Calculated properties

CsCl-type MnRh; r2SCAN, for the best-conducting or the mean polarisation (remark: above a zero of ε1 at 1.47 eV that is too damped to count); energy of the lowest plasmon for the best-conducting or the mean polarisation: 9.01 eV